Computed values

| Crystal | Case | Theory | Remark | Defect formation energy, q = +1 [eV] |
|---|---|---|---|---|
| H_i defect in amorphous In-Ga-Zn oxide, cation ratio In:Ga:Zn = 2:3:1 | mean over 4 sites with 3 In around the hydroxyl's O, Fermi level at the conduction band minimum, against ½H2 | HSE | a learned potential made the glass; not checked against measurements | -0.51 |